DFT results

With ωB97X-D3(BJ), we obtain for gaseous GaH2(hmds)⁺ (doublet, cation of: (bis(trimethylsilyl)amido)dihydridogallium) a Hirshfeld atomic charge of Ga of 0.51 e, a Hirshfeld charge on each terminal H atom bonded to the central Ga of -0.07 e, a Hirshfeld charge on the bis(trimethylsilyl)amido ligand of 0.64 e, a Hirshfeld spin on Ga of 0.03, a Hirshfeld spin on each terminal H bound directly to the central Ga of 0.02 and a Hirshfeld spin population on the bis(trimethylsilyl)amido ligand of 0.93.